Calculated properties

FePtNi2 [P4/mmm, no. 123] | DFT-LDA | average volume per atom 11.6 Å^3/atom
La4Se3SF4 [Fmm2, no. 42] | r²SCAN+D3(BJ) | direction-averaged optical dielectric constant 5.658 | mean long-wavelength refractive index 2.379
CuNi4Zn5 [P4/mmm, no. 123] | DFT (PBEsol) | lowest zone-centre optic mode frequency (negative when imaginary) 68.18 cm⁻¹ | phonon resistivity ρ_ph perpendicular to c at T = 300 K 5.783 μΩ·cm | c-axis electron-phonon resistivity at 300 K 3.339 μΩ·cm | total EPC strength λ 0.154 | electron MFP at 300 K 22.66 nm
SrPdO3 [C2/m, no. 12], -1% isotropic strain within the (010) plane | DFT (PBEsol) | static relative permittivity 16.4
CsCd4Bi3 [P4/mmm, no. 123] | PET-MAD-S 1.6 (machine-learned potential) (remark: without LO-TO splitting) | highest phonon wavenumber at q = 0 (without LO–TO splitting) 129 cm⁻¹
AlRh2Ni [P4/mmm] | AM05+SOC | near-Fermi-level density of states (DOS, window half-width ≈ 0.4 eV) 1.022 states/eV per atom
Rh3PtGa2 [P2/m] | TM (remark: doubtful: it includes the strain energy of another functional's geometry) | formation energy from the elements -0.53 eV atom⁻¹
Ta2NbSi3C6 [P3m1, no. 156] | r²SCAN-L | near-Fermi-level density of states (DOS, window half-width ≈ 0.4 eV) 0.344 states/eV per atom
AlVO4 [P2/c] | HSE06 hybrid DFT | formation energy from the elements -2.66 eV atom⁻¹
Hf4RhIn [P4/mmm], +1.2% biaxial strain in the (001) plane | r2SCAN meta-GGA (remark: without LO-TO splitting) | highest phonon wavenumber at q = 0 (without LO–TO splitting) 172 cm⁻¹
MgBiO3 [R-3], -2% biaxial strain in the (10-10) plane | HSE06 hybrid DFT | unit-cell parameter c 14.66 Å | theoretical density 7.190 g/cc | mean nearest-neighbour distance 2.048 Å | d_min(Bi–first shell) 2.079 Å | distance from Bi to its farthest first-shell neighbor 2.345 Å | out-of-plane strain ε_⊥ for the (10-10) orientation 1.559 %
CdN6 [C2, no. 5], under uniaxial strain of +2.4% in the [100] direction, other dimensions fixed | SevenNet-l3i5+D3(BJ) (machine-learned potential) | strain energy E_s 1.105 meV per atom | uniaxial stress σ (positive in tension) 1.030 GPa